Simulation summary

* amorphous InGaZnO4 (cooled at 3 K/ps), In atom (bonded to 5 O; 2.78 Å from the defect) at interstitial H (charge +1; as a hydroxyl; nearest metals Zn at 2.4 Å, Zn at 2.5 Å, In at 2.6 Å, In at 2.8 Å and Ga at 3.3 Å): HSE06 on r²SCAN geometries (remark: such values missed their lab check, which had only other elements; a learned potential made the glass) nuclear quadrupole interaction constant C_Q(¹¹⁵In) 331 MHz